Crystal & System & Functional & Remark & Result \\
\hline
amorphous In-Ga-Zn oxide (In:Ga:Zn = 2:1:1) & O atom (bonded to 3 In and 1 Zn at 1.92 to 2.28 Å), defect-free, quenched sample 1 & HSE06 on r2SCAN geometries & such values missed their lab check; a learned potential made the glass & ¹⁷O quadrupole coupling C_Q (eQV_zz/h) 1.83 MHz \\
amorphous InGaZnO4 cooled from the melt at 3 K/ps & O atom (bonded to 3 In and 1 Zn at 1.97 to 2.45 Å), defect-free, melt-quenched sample 8 & r2SCAN & such values missed their lab check; a learned potential made the glass; the sign means little, as η is near 1 & ¹⁷O quadrupole coupling C_Q (eQV_zz/h) 1.81 MHz; quadrupolar asymmetry parameter ηQ 0.92 \\
a-InGaZnO (In:Ga:Zn = 2:2:1) & O atom (bonded to 3 In and 1 Ga; 3.96 Å from the defect) at interstitial H (charge +1; as a hydroxyl; nearest metals In at 2.3 Å, In at 2.6 Å, In at 2.7 Å, In at 2.7 Å and Ga at 3.0 Å) & HSE06 on r2SCAN geometries & such values missed their lab check; a learned potential made the glass; includes a lasting rearrangement of the glass & ¹⁷O quadrupole coupling C_Q (eQV_zz/h) 2.54 MHz \\
amorphous In-Ga-Zn oxide (In:Ga:Zn = 2:1:2) & O atom (bonded to 1 In and 3 Zn at 1.96 to 2.13 Å), defect-free, quenched sample 2 & r2SCAN with semicore states & such values missed their lab check; a learned potential made the glass & ¹⁷O quadrupole coupling C_Q (eQV_zz/h) 1.48 MHz \\
a-InZnO (In:Zn = 1:5) & O atom (bonded to 1 In and 3 Zn at 1.90 to 2.23 Å), defect-free, melt-quenched sample 1 & LAK on r2SCAN geometries & such values missed their lab check; a learned potential made the glass & ¹⁷O quadrupole coupling C_Q (eQV_zz/h) -2.40 MHz \\
amorphous In-Ga-Zn oxide (In:Ga:Zn = 2:3:1) & O atom (neighbours Ga at 1.89 Å (which has 5 O), Ga at 1.89 Å (5 O), In at 2.21 Å (6 O); 2.42 Å from the defect) at interstitial H (charge -1; as H on metal; nearest metals Zn at 1.6 Å, Ga at 1.9 Å, Zn at 2.3 Å, Ga at 2.8 Å and Ga at 3.0 Å) & r2SCAN & such values missed their lab check; a learned potential made the glass; usually not the lowest form at this charge & ¹⁷O quadrupole coupling C_Q (eQV_zz/h) -3.89 MHz; quadrupolar asymmetry parameter ηQ 0.58 \\
a-InGaZnO (In:Ga:Zn = 1:2:1) & O atom (bonded to 3 In and 1 Ga; 3.36 Å from the defect) at interstitial H (charge -1; as a hydroxyl; nearest metals Ga at 2.3 Å, In at 2.4 Å, Ga at 2.6 Å, Zn at 2.6 Å and In at 2.6 Å) & LAK on r2SCAN geometries & such values missed their lab check; a learned potential made the glass; metals trap two of the electrons, and in HSE06 such forms are almost never as stable as charge +1; includes a lasting rearrangement of the glass & ¹⁷O quadrupole coupling C_Q (eQV_zz/h) -2.60 MHz \\
Ga2O3 with an amorphous structure & O atom (bonded to 3 Ga at 1.85 to 1.95 Å), defect-free, melt-quenched sample 3 & LAK on r2SCAN geometries & such values missed their lab check; a learned potential made the glass & ¹⁷O quadrupole coupling C_Q (eQV_zz/h) 5.70 MHz \\
a-InGaO (In:Ga = 1:1) & O atom (neighbours Ga at 1.85 Å (which has 6 O), Ga at 1.96 Å (5 O), In at 2.01 Å (5 O); 2.88 Å from the defect) at an O vacancy holding one H (charge -1; as H on metal; the missing O was bonded to 1 In and 2 Ga; nearest metals Ga at 1.9 Å, Ga at 2.1 Å, In at 2.2 Å, In at 3.5 Å and Ga at 3.7 Å) & LAK on r2SCAN geometries & such values missed their lab check; a learned potential made the glass; metals trap two of the electrons, and in HSE06 such forms are almost never as stable as charge +1 & ¹⁷O quadrupole coupling C_Q (eQV_zz/h) 4.88 MHz; quadrupolar asymmetry parameter ηQ 0.24 \\
a-InGaZnO (In:Ga:Zn = 5:1:3) & O atom (bonded to 2 In, 1 Ga and 1 Zn; 2.86 Å from the defect) (the higher in coupling of 2 such) at an O vacancy holding one H (charge +1; as H on metal; the missing O was bonded to 2 In and 1 Zn; nearest metals In at 2.1 Å, In at 2.1 Å, Zn at 2.2 Å, In at 3.2 Å and Zn at 3.2 Å) & HSE06 on r2SCAN geometries & such values missed their lab check; a learned potential made the glass & ¹⁷O quadrupole coupling C_Q (eQV_zz/h) 2.99 MHz \\
amorphous In-Ga-Zn oxide (In:Ga:Zn = 3:1:1) & O atom (bonded to 2 In and 1 Ga; 2.29 Å from the defect) at an O vacancy holding two H (charge +2; as one H on metal and a hydroxyl; the missing O was bonded to 2 In and 2 Zn; nearest metals In at 2.0 Å, Zn at 2.2 Å, In at 2.4 Å, Zn at 2.7 Å and Zn at 3.1 Å) & r2SCAN & such values missed their lab check; a learned potential made the glass; the sign means little, as η is near 1 & ¹⁷O quadrupole coupling C_Q (eQV_zz/h) -2.11 MHz; quadrupolar asymmetry parameter ηQ 0.93 \\
a-InZnO (In:Zn = 5:1) & O atom (bonded to 4 In and 1 Zn at 2.03 to 2.58 Å), defect-free, melt-quenched sample 2 & LAK on r2SCAN geometries & such values missed their lab check; a learned potential made the glass & ¹⁷O quadrupole coupling C_Q (eQV_zz/h) -0.68 MHz \\
a-InGaO (In:Ga = 1:5) & O atom (bonded to 1 In and 2 Ga at 1.82 to 2.20 Å), defect-free, melt-quenched sample 1 & HSE06 on r2SCAN geometries & such values missed their lab check; a learned potential made the glass & ¹⁷O quadrupole coupling C_Q (eQV_zz/h) 4.15 MHz \\
In2O3 with an amorphous structure & O atom (bonded to 4 In; 3.25 Å from the defect) at an O vacancy (charge 0; the missing O was bonded to 3 In; nearest metals In at 1.5 Å, In at 1.8 Å, In at 3.0 Å, In at 3.6 Å and In at 3.7 Å) & r2SCAN & such values missed their lab check; a learned potential made the glass; the sign means little, as η is near 1 & ¹⁷O quadrupole coupling C_Q (eQV_zz/h) 2.40 MHz; quadrupolar asymmetry parameter ηQ 0.96 \\
a-InGaZnO (In:Ga:Zn = 3:1:2) & O atom (bonded to 2 In and 2 Zn; 3.05 Å from the defect) at an O vacancy (charge +2; the missing O was bonded to 3 In and 1 Zn; nearest metals Zn at 1.9 Å, In at 2.3 Å, In at 2.4 Å, In at 2.6 Å and In at 3.4 Å) & LAK on r2SCAN geometries & such values missed their lab check; a learned potential made the glass; includes a lasting rearrangement of the glass & ¹⁷O quadrupole coupling C_Q (eQV_zz/h) 3.43 MHz \\
a-InGaZnO (In:Ga:Zn = 1:3:2) & O atom (bonded to 1 In, 1 Ga and 2 Zn; 3.98 Å from the defect) at an O vacancy holding one H (charge +1; as H on metal; the missing O was bonded to 1 In and 2 Ga; nearest metals Ga at 1.9 Å, Ga at 1.9 Å, In at 2.7 Å, Zn at 3.4 Å and In at 3.5 Å) & LAK on r2SCAN geometries & such values missed their lab check; a learned potential made the glass & ¹⁷O quadrupole coupling C_Q (eQV_zz/h) -1.25 MHz \\
a-InGaO (In:Ga = 3:1) & O atom (bonded to 4 In; 3.99 Å from the defect) at an O vacancy holding two H (charge 0; as two H on metals; the missing O was bonded to 1 In and 2 Ga; nearest metals Ga at 1.9 Å, Ga at 2.0 Å, In at 2.3 Å, In at 3.2 Å and Ga at 3.2 Å) & HSE06 on r2SCAN geometries & such values missed their lab check; a learned potential made the glass & ¹⁷O quadrupole coupling C_Q (eQV_zz/h) 1.90 MHz \\
a-InGaZnO (In:Ga:Zn = 2:1:3) & O atom (bonded to 3 In and 1 Zn; 3.04 Å from the defect) at an O vacancy (charge +2; the missing O was bonded to 1 In and 2 Zn; nearest metals Zn at 2.2 Å, Zn at 2.3 Å, In at 2.4 Å, Zn at 3.1 Å and In at 3.1 Å) & HSE06 on r2SCAN geometries & such values missed their lab check; a learned potential made the glass & ¹⁷O quadrupole coupling C_Q (eQV_zz/h) 2.43 MHz \\
amorphous In-Ga-Zn oxide (In:Ga:Zn = 10:1:1) & O atom (bonded to 2 In and 1 Ga at 1.87 to 2.31 Å), defect-free, quenched sample 4 & HSE06 on r2SCAN geometries & such values missed their lab check; a learned potential made the glass & ¹⁷O quadrupole coupling C_Q (eQV_zz/h) 5.23 MHz \\
amorphous In-Ga-Zn oxide (In:Ga:Zn = 1:3:6) & O atom (bonded to 1 Ga and 3 Zn at 1.86 to 2.23 Å), defect-free, quenched sample 1 & HSE06 on r2SCAN geometries & such values missed their lab check; a learned potential made the glass & ¹⁷O quadrupole coupling C_Q (eQV_zz/h) -3.33 MHz \\
a-InZnO (In:Zn = 1:1) & O atom (neighbours Zn at 1.85 Å (which has 3 O), In at 2.09 Å (5 O), Zn at 2.10 Å (4 O), Zn at 2.22 Å (4 O); 2.76 Å from the defect) at an O vacancy (charge 0; the missing O was bonded to 2 In and 3 Zn; nearest metals Zn at 1.7 Å, In at 2.0 Å, Zn at 2.2 Å, Zn at 2.6 Å and In at 2.6 Å) & r2SCAN & such values missed their lab check; a learned potential made the glass & ¹⁷O quadrupole coupling C_Q (eQV_zz/h) -1.14 MHz; quadrupolar asymmetry parameter ηQ 0.62 \\
a-InZnO (In:Zn = 2:1) & O atom (bonded to 2 In and 1 Zn; 3.09 Å from the defect) at an O vacancy holding one H (charge -1; as H on metal; the missing O was bonded to 3 In; nearest metals In at 2.0 Å, In at 2.0 Å, In at 2.2 Å, In at 3.3 Å and In at 3.8 Å) & r2SCAN & such values missed their lab check; a learned potential made the glass; the structure isn't a minimum in HSE06; it may ionize in a larger cell; metals trap two of the electrons, and in HSE06 such forms are almost never as stable as charge +1; includes a lasting rearrangement of the glass & ¹⁷O quadrupole coupling C_Q (eQV_zz/h) 4.28 MHz; quadrupolar asymmetry parameter ηQ 0.80 \\
a-InGaZnO (In:Ga:Zn = 1:1:2) & O atom (bonded to 2 Ga and 1 Zn; 3.39 Å from the defect) at an O vacancy (charge +2; the missing O was bonded to 1 In, 1 Ga and 2 Zn; nearest metals Zn at 2.4 Å, In at 2.5 Å, Zn at 2.7 Å, Zn at 2.9 Å and Ga at 3.0 Å) & LAK on r2SCAN geometries & such values missed their lab check; a learned potential made the glass; includes a lasting rearrangement of the glass & ¹⁷O quadrupole coupling C_Q (eQV_zz/h) 4.71 MHz \\
amorphous In-Ga-Zn oxide (In:Ga:Zn = 1:1:4) & O atom (of a hydroxyl; neighbours Zn at 2.02 Å (which has 4 O), Zn at 2.27 Å (5 O), In at 2.30 Å (6 O); H at 0.972 Å; 0.97 Å from the defect) at interstitial H (charge -1; as a hydroxyl; nearest metals Zn at 2.5 Å, In at 2.5 Å, Zn at 2.6 Å, Zn at 2.6 Å and In at 2.7 Å) & HSE06 on r2SCAN geometries & such values missed their lab check; a learned potential made the glass; it may ionize in a larger cell; metals trap two of the electrons, and in HSE06 such forms are almost never as stable as charge +1; includes a lasting rearrangement of the glass & ¹⁷O quadrupole coupling C_Q (eQV_zz/h) -5.84 MHz; quadrupolar asymmetry parameter ηQ 0.47 \\